DFT results

| Formula | Case | Method | Remark | Bond strength (BDE, 0 K) [eV] |
|---|---|---|---|---|
| dissociation of SO2Br2 into SOBr2 and O in the gas phase | - | PBE0-D3(BJ)//ωB97X-D3(BJ) | not checked against measurements | 3.92 |
| gas-phase dissociation Ta(O)Me3 → TaMe3 + O | - | B2GP-PLYP-D3(BJ)//ωB97X-D3(BJ) | not checked against measurements; a ground state's spin is unsure | 8.84 |
| the gas-phase dissociation Zr(NCO)(OMe)3 → Zr(NCO)(OMe)2 + OCH3 | - | ωB97M-V//ωB97X-D3(BJ) | not checked against measurements | 4.88 |
| gas-phase dissociation AlBr3(thf) → AlBr3 + THF | thf: tetrahydrofuran | B2GP-PLYP-D3(BJ)//ωB97X-D3(BJ) | not checked against measurements | 1.61 |